According to DFT (r2SCAN), Ru5AuAl6 [Immm] has a D(EF) with spin-orbit interaction of 0.32 per eV per atom.
According to DFT (r2SCAN), CaP4 [P2_1/c, No. 14] has a stiffness matrix element C46 of 1.1 GPa.